With ωB97M-V/SMD//B3LYP-D4, we obtain for the aqueous In–P cleavage intermediate of In(OH)2(H2O)-PH2 (cluster model for InP) with OH⁻ as the attacking species (2 further explicit waters, etchant at 1 mol/L, hydrolysis; at this point: with the bond broken and no new group other than water on the metal) a Wiberg bond order between the central In and the leaving P of 0.04, a net atomic charge of the indium centre from intrinsic atomic orbitals of 1.57 e and a leaving P atom charge (IAO) of -0.68 e. With ωB97M-V/SMD//B3LYP-D4, we obtain for the first intermediate in the aqueous oxidation of the In-P bond of In(OH)2(H2O)-PH2 (a cluster model of InP) by H2O2 with H3O⁺ (3 further explicit waters, etchant at 1 mol/L, its parts already together, multistep oxidation; at this point: with the bond whole and no new group other than water on the metal after the oxidant has split) a Wiberg bond order between the central In and the leaving P of 0.52. Calculations on the initial intermediate in aqueous-phase In–P bond breaking by HF in the In(OH)2(H2O)–PH2 cluster model of InP (4 further explicit waters, etchant at 1 mol/L, a path on which the metal first binds the new group; at this point: with the bond whole and no new group other than water on the metal) with ωB97M-V/SMD//B3LYP-D4 yield a Wiberg bond order between the central In and the leaving P of 0.45, a net atomic charge of the indium centre from intrinsic atomic orbitals of 1.48 e and a leaving P atom charge (IAO) of 0.20 e.